First-principles data

Ca2Pd3Al4Ge in P-4m2, no. 115, Si_Al (site 3 of 3), with 12.5% silicon / PBEsol / electronic density of states near the Fermi level (within about 0.4 eV): 0.442 states/eV per atom
La3Pd2Au3 in Cmcm, no. 63 / r2SCAN / cell volume per atom: 24.1 Å3/atom